Calculated properties

Calculations on ordered In0.5Ga2.5BSb4 (space group R3m) with PBEsol yield an average volume per atom of 26.5 Å³/atom.

With HSE06, we obtain for Ba2YTaO6 (space group C2/m) a density ρ of 7.098 g/cm3, a mean nearest-neighbour distance of 2.174 Å, a cell length a of 10.32 Å, a lattice constant b of 5.959 Å, a c-axis lattice parameter of 5.975 Å and a β (conventional cell) of 125.3 °.

With PET-MAD-S 1.6 (machine-learned potential), we obtain for ordered Ta0.5Nb0.5Mo3 (space group P4/mmm) (ε_biax = +1% in the (100) plane) (remark: without LO-TO splitting) a highest-frequency Γ mode without LO–TO splitting of 228 cm^-1.

Calculations on BeZn4SeTe4 (space group Imm2) (ε_biax = +0.75% in the (001) plane) with vdW-DF3-opt1 yield a calculated energy band gap of 1.27 eV.

With PBEsol, we obtain for BaMgB2O5 (space group C2) (ε_biax = -0.5% in the (100) plane) a lowest zone-centre optic mode frequency (negative when imaginary) of 109.3 cm^-1.

Calculations on VNb3 (space group P4/mmm) with PBEsol yield a lowest zone-centre optic mode frequency (negative when imaginary) of 147.1 cm^-1, a 300 K lattice-scattering resistivity in the basal plane of 26.64 micro-ohm cm, a c-axis ρe-ph at 300 K of 25.95 micro-ohm cm, an EPC constant λ of 1.579 and a mean free path of electrons at 300 K of 1.812 nm.

Calculations on ordered Mg0.8Zn0.2O (space group Immm) with DD-PBE0 yield a calculated direct band gap of 6.539 eV.

With HISS+SOC, we obtain for TaNbRu6 (space group P4/mmm) an average volume per atom of 14.1 Å³/atom.

With r2SCAN, we obtain for ordered Al0.75Ga0.25N (space group Amm2) an average volume per atom of 11.1 Å³/atom.

With SG4, we obtain for ordered Mg0.25Cd0.75S0.5Se0.5 (space group R3m) a formation energy per atom of -0.71 eV/atom.

With OFR2, we obtain for 2H-AgAlO2 (uniaxial [1-100] strain of +1.5%) an energy relative to the unstrained structure of 1.942 meV per atom and an applied uniaxial stress (σ > 0 for tension) of 3.885 GPa.

With mBEEF, we obtain for ordered Mg0.5Cd0.5S (space group P-4m2) (ε_biax = -2.4% in the (001) plane) an average volume per atom of 23.7 Å³/atom.

Calculations on Na2HfSO6 (space group R-3) with PBEsol yield a formation energy per atom of -1.96 eV/atom.

With PBEsol, we obtain for TiVCu2Ge4 (space group P4mm) a near-Fermi-level density of states (DOS, window half-width ≈ 0.2 eV) of 0.309 states/eV per atom, an arithmetic mean of the Voigt and Reuss shear moduli of 85.18 GPa, an isotropic Young's modulus in the Voigt–Reuss–Hill (VRH) scheme of 212.2 GPa, an elastic tensor component C11 of 231.2 GPa, an elastic tensor component C12 of 108.3 GPa and an elastic tensor component C13 of 90.78 GPa.

Calculations on rhombohedral GeTe (uniaxial [1-100] strain of +0.5%) with WC yield an energy relative to the unstrained structure of 0.155 meV per atom and an applied uniaxial stress (σ > 0 for tension) of 0.380 GPa.

Calculations on Y2SeSCl2 (space group Pmm2) with HSE06+D3 yield an average volume per atom of 28.2 Å³/atom.